{"formula": "(2×1)-reconstructed Si(100) surface with each dimer atom capped by a single F", "case": "etch step (*Ge)2(*GeF)SiF + F2(g) → (*Ge)(*GeF)SiF2 + *GeF (F2 breaking the Si-Ge back bond; Ge in place of three of the site's Si neighbours), 1.18 nm² cell", "xc": "r2SCAN+rVV10", "ZPE(product) − ZPE(separated reactants) [eV]": 0.06}
{"formula": "Ge(100)-(2×1), with one I on each dimer atom", "case": "etch step (*Ge)2(*GeI)GeI + Br(g) → (*Ge)2GeIBr + *GeI• (Br• breaking the Ge-Ge dimer bond), 1.28 nm² cell", "xc": "r2SCAN+rVV10", "remark": "a ligand bridges two atoms, which the equation doesn't show; its electronic state is in doubt; without the halogen atom's spin-orbit coupling", "ZPE(product) − ZPE(separated reactants) [eV]": 0.02}
{"formula": "hydroxylated α-cristobalite SiO2(101) (single silanols, 4.9 OH/nm²)", "case": "reaction O-AlMe(OiPr)* + OH → O-Al(OiPr)(CH2)* + H2O (hydrogen abstraction by a radical; following O-H* + AlMe2(OiPr) → O-AlMe(OiPr)* + CH4; the grafted Al is bonded to one O and one OH of the surface), 1.63 nm² cell", "xc": "r2SCAN+rVV10", "ΔE_ZPE of reaction, separated products minus separated reactants [eV]": -0.01}